Mg14CuBS16 (I-42m)
functional: r2SCANh
calculated density: 2.24 g cm⁻³
energy above the convex hull of competing phases: 81 meV atom⁻¹

gadolinium oxide (P63mc)
functional: r2SCAN+rVV10
remark: the magnetic order is undecided
maximum local moment m_max: 6.84 μ_B
magnetization: 0.00 T
FM stabilisation energy against the most favourable competing order: -5 meV per magnetic atom